First-principles data

With r2SCAN+rVV10, we obtain for a Cl atom (in CH3AlCl; bonded to Al, and to Ga of the surface) of reacted AlMe2Cl (split into CH3AlCl (on Ga and O) and CH3 (on Ga)) on bare β-Ga2O3(010) (coverage 0.73 per nm²) (remark: the surface is metastable, as it has a lower form; other products may be lower) a length of the Cl–Al bond of 2.25 Å, a length of the Cl-Ga bond to the substrate of 2.36 Å and a Δz above the uppermost heavy atom of the adsorbate-free surface of 1.8 Å.

Calculations on a Cl atom (bonded to Al of the surface; one of 2 alike) of reacted Cl2 (split into 2 × Cl (on Al)) on adsorbate-free Al (111) facet (coverage 0.91 per nm²) with r2SCAN+rVV10 (remark: other products may be lower) yield a length of the Cl-Al bond to the substrate of 2.18 Å and a Δz above the uppermost heavy atom of the adsorbate-free surface of 2.6 Å.

Calculations on a Cl atom (bonded to Al) of intact adsorbed AlCl3 on pristine monoclinic HfO2(001) (coverage 0.95 per nm²) with r2SCAN+rVV10 (remark: the surface is metastable, as it has a lower form; at best metastable, as a reacted form is lower) yield a length of the Cl–Al bond of 2.14 Å and a Δz above the uppermost heavy atom of the adsorbate-free surface of 3.2 Å.

Calculations on a Cl atom (in AlCl2; bonded to Al, and to Ga of the surface) of reacted AlCl3 (split into AlCl2 (on Ga and N) and Cl (on Ga)) on pristine GaN(10-10) (coverage 1.01 per nm²) with r2SCAN+rVV10 (remark: other products may be lower) yield a length of the Cl–Al bond of 2.24 Å, a length of the Cl-Ga bond to the substrate of 2.49 Å and a Δz above the uppermost heavy atom of the adsorbate-free surface of 2.3 Å.